Task: estimate the TASK result for an O vacancy near the interface of monoclinic HfO2(001) on amorphous SiO2 (1.7 Å into the monoclinic HfO2 from interface 2, at a site bonded to 3 Hf) (remark: one site in one model; shallow levels aren't counted).
Answer: most stable charge state for E$_{F}$ at the valence band maximum of monoclinic HfO$_{2}$ 2 e and q$_{stable}$ (E$_{F}$ at CBM of m-HfO$_{2}$) -2 e